Computed values

crystal; method; height of Pt above the clean surface's top atoms [Å]; displacement of Pt from the lattice site [Å]; distance from Pt to the nearest N [Å]; distance from Pt to the nearest Ta [Å]; Bader charge of Pt [e]; largest displacement of a host atom [Å]
N-terminated (10-11) surface of epsilon-phase TaN containing one Pt-on-Ta point defect at a depth of 3.3 Å; rev-vdW-DF2; -2.96; 0.47; 2.12; 2.59; -0.23; 0.20